PET-OMat-S (machine-learned potential) predicts that V substituting for Cd in CdSiP2 in I-42d (1 in 10) has an energy of substitution of 0.76 eV. PET-OMat-S (machine-learned potential) predicts that PbCdSnS3 in P3m1 has a lowest zone-center optical phonon frequency (negative if imaginary) of 43.94 cm⁻¹. DFT (r2SCAN) predicts that the (110) surface of TiVWMn in F-43m (10.6 Å film) has a density of states N(E) averaged over approximately E_F ± 0.2 eV of 1.171 states/eV per atom. DFT-PBEsol gives BaScAuSe3 in P21/m a cell volume per atom of 24.7 A^3/atom. DFT (r2SCAN) gives a neutral iron monovacancy (v_Fe) in V2Fe3Ge in P63/mmc (36-atom cell, from the pure elements) (remark: doubtful) a formation enthalpy of 1.27 eV. BEEF-vdW predicts that a (100) slab of Ag2CuSnTe4 in I-42m (9.2 Å film) has a WF of 5.03 eV. rev-vdW-DF2+SOC predicts that IrNi3 in P4/mmm has a net magnetic moment μ of 0.31 μB per atom. hybrid DFT (HSE06) gives ZrTiSi4 in P-1 a theoretical VBM–CBM gap of 0.00 eV. vdW-DF-cx gives nickel on the copper site (Ni_Cu) in AuCuIn in I4mm (1 in 9) (remark: doubtful: it includes the strain energy of another functional's geometry) an energy of substitution of -0.01 eV. DFT-PBEsol predicts that a (100) slab of FeIrPt6 in I4/mmm (3.9 Å film) (remark: doubtful: the result may have an error that comes from the set-up or the analysis) has a maximum spin magnetic moment on a single atom of 3.139 μB. hybrid DFT (HSE06) predicts that a (110) slab of Ba3LaS4 in P2/c (11.1 Å film) (remark: doubtful: it includes the strain energy of another functional's geometry) has a γ_surf of 0.56 J m⁻². r2SCAN+SOC predicts that the (100) surface of Zr4PtGa in I422 (13.3 Å film) has a WF of 3.20 eV. DFT-PBEsol predicts that a neutral germanium monovacancy (V_Ge) in BaInAuGe2 in I4mm (25-atom cell) has a density of states N(E) averaged over approximately E_F ± 0.4 eV of 0.404 states/eV per atom. DFT (r2SCAN) gives a neutral C interstitial in Cu2Ni3Ge2 in R-3m (28-atom cell) a largest displacement of a host atom of 1.096 Å. DFT-PBEsol gives a (100) slab of MgCdZn4O6 in C2/m (13.0 Å film) a γ_surf of 0.94 J m⁻². r2SCAN+D3(BJ)-ATM gives Al substituting for Si in Mg4TiSiO8 in C2/m (1 in 4) a M_tot per cell of 1 μB and a maximum spin magnetic moment on a single atom of 0.095 μB. hybrid DFT (HSE06) gives gallium on the silicon site (Ga_Si) (site 2 of 3) in Si7CGe6 in R3 (1 in 14) a theoretical largest gap near E_F of 0.927 eV and a theoretical energy gap between occupied and unoccupied states of 0.000 eV. DFT-PBEsol gives the (11-20) surface of CdIn4Sb4S in R3m (9.1 Å film) a VBM depth below vacuum of 4.77 eV. DFT-PBEsol predicts that Mn3Cr5Co in Imm2 has a density of 8.219 g/cm³, a ⟨d_NN⟩ of 2.389 Å, a lattice parameter a of 2.801 Å, a unit-cell parameter b of 8.352 Å, a lattice parameter c of 8.357 Å and an average distance from Mn to its 12 nearest neighbors of 2.535 Å. hybrid DFT (HSE06) predicts that Ga4BP5 in R3m has a cell volume per atom of 18.6 A^3/atom. HSEsol predicts that BaMg6Zn4 in P-6m2 has a cell volume per atom of 21.8 A^3/atom. HSE06+D3(BJ) predicts that HfTaTi2Se8 in Cm has a theoretical VBM–CBM gap of 0.00 eV. OFR2 predicts that Zr2N in P-3m1 has a density of states N(E) averaged over approximately E_F ± 0.4 eV of 0.771 states/eV per atom. DFT (r2SCAN) gives chlorine on the oxygen site (Cl_O) (5-fold site) in orthorhombic YTiO3 (1 in 24) a lattice parameter a of 5.810 Å, a unit-cell parameter b of 7.622 Å, a lattice parameter c of 5.354 Å, a mean dopant–neighbour distance over the 2 closest atoms of 2.353 Å and an atomic volume change ΔΩ/Ω_0 of 3.035 %. DFT (r2SCAN) gives Cd5Hg7S10Se2 in Pm a theoretical VBM–CBM gap of 0.17 eV. DFT (r2SCAN) predicts that the (010) surface of Ni3Sb2As2 in P21/c (9.5 Å film) has a density of states N(E) averaged over approximately E_F ± 0.2 eV of 0.543 states/eV per atom. DFT-PBEsol predicts that MgTaIrZn in F-43m (remark: doubtful: the gap is so narrow that the bands may be crossed or inverted) has a theoretical lowest direct band-gap energy E_dir of 0.815 eV. DFT (r2SCAN) predicts that CdZn3S2Se2 in R3m has a lattice parameter a of 3.987 Å and a lattice parameter c of 39.29 Å. DFT-PBEsol gives a neutral oxygen monovacancy (V_O) (2-fold site) in La2Zr2O5Te2 in I4/mmm (33-atom cell, from the pure elements) a formation enthalpy of 6.56 eV. mBEEF gives CsRb2K2LiBi2 in R-3m a cell volume per atom of 43.3 A^3/atom. hybrid DFT (HSE06) predicts that BaScCuSe3 in P21/m has a cell volume per atom of 25.1 A^3/atom. MACE-MPA-0 (machine-learned potential) gives Nb2FePtSn2 in I-42d a formation energy per atom of -0.33 eV per atom.